DFT results

Within PET-MAD-S 1.6 (machine-learned potential), the (0001) face of hcp Au (21.9 Å thick) is found to have a γ<sub>surf</sub> of 0.73 J m⁻². Experiment gives Au (fcc, Fm-3m) a mean surface energy of 1.4 J/m².
Within MEAM (force field), the (11-20) surface of CSi3 in P3m1 (6.8 Å film) is found to have a γ<sub>surf</sub> of 1.91 J m⁻².
The (001) face of orthorhombic SrZrO<sub>3</sub> in Pnma, no. 62 (11.5 Å thick) was studied in MACE-MPA-0 (machine-learned potential), where its γ<sub>surf</sub> equals 1.04 J m⁻².
Within PBEsol, the (100) surface of Si5C3Ge2 in C2 (3.8 Å film) (remark: doubtful: the cells may differ in a second way, such as a distortion that only some of them made, so their differences needn't come from the stated change) is found to have a γ<sub>surf</sub> of 1.63 J m⁻².